Calculations on a free-standing (010) film of 6 cation layers cut from monoclinic (P21/c) HfO2 (with 1 HF taken up on each face per 26 Å² cell) with r2SCAN+rVV10 (remark: not checked against measurements) yield a cation Bader charge averaged over cation layer 1 on both sides (layer 1 = outermost) of 2.66 e, a cation Bader charge averaged over cation layer 2 on both sides (layer 1 = outermost) of 2.65 e and a cation Bader charge averaged over cation layer 3 on both sides (layer 1 = outermost) of 2.65 e.
Calculations on a slab model of the tetragonal ZrO2 (110) surface (P42/nmc, free-standing, 4 cation layers) (indexed on a 3.6 × 3.6 × 5.2 Å cell, with 2 × (O replaced by 2 F) on each face per 26 Å² cell) with r2SCAN+rVV10 (remark: not checked against measurements; the film left that phase as it relaxed, and what it became depends on the search) yield a cation Bader charge averaged over cation layer 1 on both sides (layer 1 = outermost) of 2.78 e and a cation Bader charge averaged over cation layer 2 on both sides (layer 1 = outermost) of 2.68 e.
Calculations on a free-standing (010) film of 6 cation layers cut from monoclinic (P21/c) Hf0.5Zr0.5O2 (Hf and Zr in alternate planes, with 2 HF taken up on each face per 27 Å² cell) with r2SCAN+rVV10 (remark: not checked against measurements) yield a cation Bader charge averaged over cation layer 1 on both sides (layer 1 = outermost) of 2.72 e, a cation Bader charge averaged over cation layer 2 on both sides (layer 1 = outermost) of 2.66 e and a cation Bader charge averaged over cation layer 3 on both sides (layer 1 = outermost) of 2.66 e.